O3Ti2Zr (P-62m) by r2SCAN+rVV10 -> asymmetry η of the gradient at Ti 0.00, quadrupole coupling of ⁴⁹Ti 11.68 MHz